Simulation summary

Q: What does WC give for TiCu [P4/nmm] (-4.5% biaxial strain in the (001) plane, other dimensions held)?
A: The density of states within about 0.2 eV of the Fermi level is 0.521 states/eV per atom and the mean Fermi velocity is 4.495 10⁵ m/s.

Q: What does PBE+D4 give for ordered Ga$_{0.5}$Al$_{0.5}$P$_{0.25}$As$_{0.75}$ [Cm, monoclinic] (ε = +2% along [100], all other strain components zero)?
A: The hole mass (harmonic mean over directions) is 0.183 m_e.

Task: estimate the DFT-PBE result for PbGeSi$_{14}$ [P$\bar{4}$2m, tetragonal] (uniaxially strained by -0.8% along [001]).
Answer: lattice constant a 5.591 Å, lattice constant c 11.07 Å, density 3.231 g/cm³, mean distance to the nearest neighbour 2.396 Å, shortest distance from Si to its first shell of neighbours 2.371 Å and longest distance from Si to its first shell of neighbours 2.594 Å

Task: estimate the DFT-PBEsol result for Hf$_{3}$Ni$_{2}$Si$_{3}$ [Cmcm, orthorhombic] (-3% biaxial strain parallel to (001)).
Answer: longest distance from Ni to its first shell of neighbours 2.356 Å and strain normal to the (001) plane 2.364 %

Q: What does DFT (LDA) give for In$_{3}$P$_{2}$As [I$\bar{4}$m2, tetragonal]?
A: The lowest optical phonon at the zone centre (negative if imaginary) is 54.60 cm⁻¹.

Task: estimate the DFT-PBEsol result for NiAl$_{7}$ [C2/m, monoclinic].
Answer: volume 15 Å³/atom

Q: What does DFT (LDA) give for FeCrSiGe [P21] (+1% biaxial strain in the (100) plane, other dimensions held)?
A: The magnetic moment is 0.4 μB/atom.

Task: estimate the GFN1-xTB (tight binding) result for zirconium disulfide [P2$_{1}$/c, monoclinic] (+1.6% biaxial strain parallel to (010)).
Answer: hole mass (harmonic mean over directions) 0.946 m_e, energy relative to the unstrained cell 2.755 meV/atom and mean in-plane stress, positive in tension 1.329 GPa

Q: What does SevenNet-0 (machine-learned potential) give for CSiO$_{4}$ [F$\bar{4}$3m, cubic] (remark: without LO-TO splitting)?
A: The highest zone-center phonon is 1275 cm-1.

Task: estimate the rev-vdW-DF2 result for HfSeTe [P3m1, trigonal].
Answer: bulk modulus 33 GPa

Task: estimate the EAM (force field) result for Co3Pd [P-6m2].
Answer: lowest optical phonon at the zone centre (negative if imaginary) 77.43 cm⁻¹

Task: estimate the RPBE result for MnFePtAl [F$\bar{4}$3m, cubic].
Answer: magnetic moment 1.0 μB/atom

Task: estimate the DFT-PBE result for W$_{4}$Hf$_{3}$Si$_{5}$ [Cm, monoclinic] (-1.5% biaxial strain parallel to (001)).
Answer: longest distance from Hf to its first shell of neighbours 3.516 Å and strain normal to the (001) plane 1.203 %

Task: estimate the HSE06@PBE result for theta-alumina.
Answer: calculated smallest direct gap 6.794 eV
Experimentally, Al2O3 (hR10, R-3c) has a band gap of 8.7 eV (ceramic, >99% purity).

Q: What does DFT-PBE give for MnFe$_{2}$ [Cmmm, orthorhombic] (+1.5% biaxial strain parallel to (001))?
A: The magnetic moment is 1.8 μB/atom.

Q: What does MACE-MPA-0 (machine-learned potential) give for LuYIn2O6 [Imm2]?
A: The formation energy is -2.6 eV/atom.

Task: estimate the hybrid DFT (HSE06) result for ScIn2GaO6 [R3].
Answer: calculated smallest direct gap 4.401 eV

Task: estimate the PBE+D3(BJ) result for AuMg$_{3}$ [P6$_{3}$/mmc, hexagonal] (lattice fixed to that of AuHg$_{3}$).
Answer: calculated band gap 0.0 eV

Q: What does GFN1-xTB (tight binding) give for W3ReS2Se6 [P3m1] (remark: doubtful: it relaxed to a cell whose proportions differ from the given one's by over 8%)?
A: The elastic constant C33 is 83.27 GPa, the elastic constant C44 is 11.66 GPa and the Poisson's ratio (Hill average) is 0.262.

Task: estimate the rSCAN result for rutile VO2 [P42/mnm].
Answer: density of states within about 0.2 eV of the Fermi level 0.459 states/eV per atom, spin polarisation near the Fermi level 100 % and largest spin moment on one atom 1.116 μB

Q: What does GFN1-xTB (tight binding) give for Ti$_{4}$VN$_{5}$ [R$\bar{3}$m, rhombohedral] ((11$\bar{2}$0)-plane biaxial strain: +2.25%, cell clamped out of plane)?
A: The energy relative to the unstrained cell is 13.62 meV/atom and the mean in-plane stress, positive in tension is 10.02 GPa.

Task: estimate the PBEsol+U result for rutile nickel fluoride [P4$_{2}$/mnm, tetragonal] (+1.6% biaxial strain parallel to (001)).
Answer: largest spin moment on one atom 1.795 μB, energy relative to the unstrained cell 3.215 meV/atom and mean in-plane stress, positive in tension 2.776 GPa
Measurements on unstrained NiF2 (rutile, P42/mnm) find an ordered moment of 2 μB (for Ni).

Task: estimate the DFT-PBEsol result for ordered Zn$_{0.5}$Cd$_{0.5}$In$_{2}$Se$_{4}$ [C2, monoclinic] (uniaxially strained by -0.5% along [001]).
Answer: electron effective mass 0.10 m_e

Q: What does DFT-PBEsol give for GeSi5C5Sn [R3]?
A: The electron effective mass is 0.33 m_e.